Computed values

Rh(001) deposited on Ti₂N(111) by r2SCAN+rVV10 => spacing 1.97 Å